Simulation summary

[r2SCAN meta-GGA] YLuTa2O8 [C2, no. 5], Hf_Ta (site 1 of 2), site fraction 1/4: total spin moment per cell = 1 μ_B, maximum site-projected spin moment = 0.228 μ_B
[DFT (PBE)] Sb4Te5S, ultrathin sheet (remark: doubtful): harmonic mean of the directional hole effective masses = 0.594 mₑ
[PET-OMat-S (machine-learned potential)] ruthenium aluminide [R-3m, no. 166], neutral Va_Ru, 32-atom supercell at -1.5% equibiaxial strain parallel to (111), Ru-rich growth conditions: defect formation energy = 1.25 eV
[DFT (PBEsol)] Mg2PCl [P-6m2, no. 187]: unit-cell edge length a = 4.481 angstrom, c-axis lattice parameter = 5.163 angstrom, density ρ = 2.127 g/cc, mean nearest-neighbour distance = 2.582 angstrom, average distance from Cl to its 5 nearest neighbors = 2.585 angstrom
[vdW-DF-C09] TaSSe [P63mc], sheet, 2 layers: DOS near EF (about ±0.2 eV) = 0.810 states/eV per atom
[PW91] nickel germanide [R-3m, no. 166], (11-20) slab, 9.8 Å thick film: work function φ = 4.64 eV
[DFT (PBEsol)] Cs2LiInCl6 [Fm-3m], O substituting for Cl, 16.7% O: total spin moment per cell = 1 μ_B, maximum site-projected spin moment = 0.658 μ_B
[rSCAN] rock-salt MgSe [Fm-3m], (001) surface, 13.6 Å film: surface energy = 0.39 J/m2
[DFT (PBE)] Ti3HfCN3 [R3m, no. 160], neutral N_C, relative to the pure elements, supercell of 32 atoms: defect formation energy = -1.59 eV
[DFT (PBEsol)] SnGe [R-3m, no. 166], (0001) slab, 7.1 Å slab, dangling bonds saturated with H: electron affinity (EA) = 4.46 eV
[r2SCAN+rVV10] Al5P2As3 [R3m, no. 160], (11-20) slab, 8.0 Å thick film: surface energy = 1.02 J/m2
[r2SCAN meta-GGA] Ag3In [C2/m, no. 12], Pb_In, 16.7% Pb-doped: DOS near EF (about ±0.4 eV) = 0.272 states/eV per atom